Simulation summary

1. Li<sub>7</sub>VN<sub>4</sub> (P4<sub>2</sub>/nmc): r2SCAN meta-GGA maximum phonon frequency 851 cm^-1, frequency of the uppermost LO branch as q → 0 851 cm^-1, ⟨ω<sub>ph</sub>⟩ 452 cm^-1, Debye temperature from the mean lattice vibrational frequency 867 K, largest gap in the vibrational density of states (VDOS) 25 cm^-1, vibrational energy at 0 K 84.1 meV atom⁻¹
2. Hg<sub>3</sub>BeTe<sub>4</sub> (I-42m): r2SCAN+rVV10 maximum phonon frequency 430 cm^-1, frequency of the uppermost LO branch as q → 0 428 cm^-1, ⟨ω<sub>ph</sub>⟩ 129 cm^-1, Debye temperature from the mean lattice vibrational frequency 247 K, largest gap in the vibrational density of states (VDOS) 252 cm^-1, vibrational energy at 0 K 23.9 meV atom⁻¹
3. BaVS3 (Cc): r2SCAN meta-GGA maximum phonon frequency 484 cm^-1, frequency of the uppermost LO branch as q → 0 484 cm^-1, ⟨ω<sub>ph</sub>⟩ 201 cm^-1, Debye temperature from the mean lattice vibrational frequency 386 K, largest gap in the vibrational density of states (VDOS) 63 cm^-1, vibrational energy at 0 K 37.4 meV atom⁻¹
4. Ca<sub>2</sub>CoPtO<sub>6</sub> (P-1): r2SCAN+U (remark: has imaginary modes; may be too low, without LO-TO splitting) maximum phonon frequency 703 cm^-1
5. wurtzite BeSe: r2SCAN meta-GGA maximum phonon frequency 592 cm^-1, frequency of the uppermost LO branch as q → 0 573 cm^-1, ⟨ω<sub>ph</sub>⟩ 325 cm^-1, Debye temperature from the mean lattice vibrational frequency 623 K, largest gap in the vibrational density of states (VDOS) 219 cm^-1, vibrational energy at 0 K 60.4 meV atom⁻¹
6. PS<sub>2</sub> (C2): r2SCAN+rVV10 maximum phonon frequency 511 cm^-1, frequency of the uppermost LO branch as q → 0 500 cm^-1, ⟨ω<sub>ph</sub>⟩ 259 cm^-1, Debye temperature from the mean lattice vibrational frequency 498 K, largest gap in the vibrational density of states (VDOS) 63 cm^-1, vibrational energy at 0 K 48.2 meV atom⁻¹
7. rutile FeF2 (P42/mnm): r2SCAN+U maximum phonon frequency 533 cm^-1, frequency of the uppermost LO branch as q → 0 533 cm^-1, ⟨ω<sub>ph</sub>⟩ 258 cm^-1, Debye temperature from the mean lattice vibrational frequency 495 K, largest gap in the vibrational density of states (VDOS) 0 cm^-1, vibrational energy at 0 K 48.0 meV atom⁻¹ [lab value: Debye temperature 298 K (powder, bulk sample, from Mössbauer data, Mössbauer spectroscopy)]
8. Y<sub>2</sub>TeSe<sub>2</sub> (Immm): r2SCAN+rVV10 maximum phonon frequency 261 cm^-1, frequency of the uppermost LO branch as q → 0 261 cm^-1, ⟨ω<sub>ph</sub>⟩ 130 cm^-1, Debye temperature from the mean lattice vibrational frequency 249 K, largest gap in the vibrational density of states (VDOS) 0 cm^-1, vibrational energy at 0 K 24.1 meV atom⁻¹
9. Si<sub>2</sub>ON<sub>2</sub> (Cmc2<sub>1</sub>): r2SCAN meta-GGA maximum phonon frequency 1228 cm^-1, frequency of the uppermost LO branch as q → 0 1228 cm^-1, ⟨ω<sub>ph</sub>⟩ 609 cm^-1, Debye temperature from the mean lattice vibrational frequency 1169 K, largest gap in the vibrational density of states (VDOS) 125 cm^-1, vibrational energy at 0 K 113.3 meV atom⁻¹
10. Ba<sub>2</sub>Bi<sub>2</sub>S<sub>5</sub> (C2/m): r2SCAN+rVV10 maximum phonon frequency 305 cm^-1, frequency of the uppermost LO branch as q → 0 285 cm^-1, ⟨ω<sub>ph</sub>⟩ 135 cm^-1, Debye temperature from the mean lattice vibrational frequency 260 K, largest gap in the vibrational density of states (VDOS) 0 cm^-1, vibrational energy at 0 K 25.2 meV atom⁻¹
11. Sr<sub>2</sub>MnPdO<sub>6</sub> (R-3): r2SCAN+U (remark: may be too low, without LO-TO splitting) maximum phonon frequency 679 cm^-1
12. Ca3VN3 (Cmcm): r2SCAN meta-GGA maximum phonon frequency 831 cm^-1, frequency of the uppermost LO branch as q → 0 827 cm^-1, ⟨ω<sub>ph</sub>⟩ 322 cm^-1, Debye temperature from the mean lattice vibrational frequency 617 K, largest gap in the vibrational density of states (VDOS) 202 cm^-1, vibrational energy at 0 K 59.8 meV atom⁻¹
13. BaMnAsF (P4/nmm): r2SCAN meta-GGA maximum phonon frequency 348 cm^-1, frequency of the uppermost LO branch as q → 0 343 cm^-1, ⟨ω<sub>ph</sub>⟩ 160 cm^-1, Debye temperature from the mean lattice vibrational frequency 308 K, largest gap in the vibrational density of states (VDOS) 0 cm^-1, vibrational energy at 0 K 29.8 meV atom⁻¹
14. K<sub>3</sub>NaTh<sub>2</sub>O<sub>6</sub> (C2/c): r2SCAN meta-GGA maximum phonon frequency 561 cm^-1, ⟨ω<sub>ph</sub>⟩ 229 cm^-1, Debye temperature from the mean lattice vibrational frequency 439 K, largest gap in the vibrational density of states (VDOS) 0 cm^-1, vibrational energy at 0 K 42.6 meV atom⁻¹, specific heat at constant volume at 298 K 0.378 J/g·K
15. Pt<sub>2</sub>Si (I4/mmm): r2SCAN meta-GGA maximum phonon frequency 437 cm^-1, ⟨ω<sub>ph</sub>⟩ 190 cm^-1, Debye temperature from the mean lattice vibrational frequency 365 K, largest gap in the vibrational density of states (VDOS) 117 cm^-1, vibrational energy at 0 K 35.4 meV atom⁻¹, specific heat at constant volume at 298 K 0.164 J/g·K
16. Ca<sub>2</sub>Pd<sub>3</sub>Ge (R-3m): r2SCAN meta-GGA maximum phonon frequency 238 cm^-1, ⟨ω<sub>ph</sub>⟩ 139 cm^-1, Debye temperature from the mean lattice vibrational frequency 266 K, largest gap in the vibrational density of states (VDOS) 0 cm^-1, vibrational energy at 0 K 25.8 meV atom⁻¹, specific heat at constant volume at 298 K 0.304 J/g·K